CuMn₂InSe₄ (I4̄2m, No. 121) (at 300 K) was studied in r2SCAN+rVV10, where its cubic anharmonic force as a percentage of the harmonic force at classical thermal displacements equals 23, its Γ_4ph as a percentage of Γ_total for heat-carrying phonons equals 21 and its coherences' conductivity κC as a percentage of total lattice thermal conductivity equals 2. zircon-type lutetium orthovanadate (at 600 K) was studied in r2SCAN, where its cubic anharmonic force as a percentage of the harmonic force at classical thermal displacements equals 19, its Γ_4ph as a percentage of Γ_total for heat-carrying phonons equals 13 and its coherences' conductivity κC as a percentage of total lattice thermal conductivity equals 14. HgZn2Te3 (Cc) (at 300 K) was studied in r2SCAN+rVV10, where its cubic anharmonic force as a percentage of the harmonic force at classical thermal displacements equals 23, its Γ_4ph as a percentage of Γ_total for heat-carrying phonons equals 23 and its coherences' conductivity κC as a percentage of total lattice thermal conductivity equals 6. Within r2SCAN, Zn3CrN4 (Pmn21) (at 600 K) is found to have a cubic anharmonic force as a percentage of the harmonic force at classical thermal displacements of 22, a Γ_4ph as a percentage of Γ_total for heat-carrying phonons of 12 and a coherences' conductivity κC as a percentage of total lattice thermal conductivity of 3.